Computed values

With PBE0-D3(BJ)//ωB97X-D3(BJ), we obtain for the gas-phase reaction TaI$_5$ + HCOOH → Ta(HCOO)I$_4$ + HI (remark: the same calculation in ωB97M-V missed its lab check on transition metals' reaction enthalpies) an enthalpy of reaction at 298 K of -10.7 kJ/mol.
With GGA-PBEsol, we obtain for orthorhombic Pca2_1 ZrO$_2$ with La and Ge on 6.25% and 3.12% of the cation sites and compensating V_O on 1.56% of the O sites (stress-free, one quasi-random Zr29La2GeO63 cell) (remark: not checked against measurements) an a-axis length of 5.266 Å, a unit-cell parameter b of 5.093 Å and a cell parameter c of 5.122 Å.